First-principles data

* monoclinic Sc$_{2}$C$_{3}$N$_{6}$ (space group C2/m, monoclinic): BLYP formation energy per atom -0.85 eV per atom
* trigonal Pb$_{2}$MgS$_{3}$ (space group P$\bar{3}$m1, trigonal): r2SCAN+SOC (remark: doubtful: it includes the strain energy of another functional's geometry) formation energy per atom -0.88 eV per atom
* tetragonal CuFeO (space group P4/nmm, tetragonal): optPBE-vdW (remark: not the ground state; doubtful: it includes the strain energy of another functional's geometry) formation energy per atom -0.53 eV per atom
* tetragonal WTa$_{8}$ (space group I4/mmm, tetragonal): PET-OMAD-S (machine-learned potential) formation energy per atom -0.01 eV per atom
* triclinic Co$_{4}$Sb$_{4}$TeS$_{3}$ (space group P1, triclinic): DFT (r2SCAN) formation energy per atom -0.29 eV per atom
* tetragonal Pt$_{5}$Ni$_{3}$Si$_{4}$ (space group I$\bar{4}$2m, tetragonal): DFT (r2SCAN) formation energy per atom -0.65 eV per atom
* cubic GaIn$_{3}$Co$_{8}$Fe$_{4}$ (space group Pm$\bar{3}$m, cubic): OFR2 (remark: doubtful: it includes the strain energy of another functional's geometry) formation energy per atom -0.04 eV per atom
* orthorhombic Cs$_{4}$N$_{6}$BrCl (space group Cmmm, orthorhombic): PET-MAD-S 1.6 (machine-learned potential) formation energy per atom -0.90 eV per atom